Calculated properties

rev-vdW-DF2 gives the reaction PtCl2(CO)* → PtCl(CO)* + Cl* on Si-terminated PtSi(011) (axes b < a < c) (remark: the saddle is mainly another motion than the bond's breaking; further bonds break past the saddle) a r(Pt···Cl) of the scissile bond in the transition structure of 2.54 angstrom, a magnitude of the imaginary vibrational wavenumber at the saddle point, slab kept rigid of 18 1/cm, a total net Bader charge of the adsorbed species in the TS geometry of -1.01 e and a ZPE correction to Ea,fwd of -0.01 eV.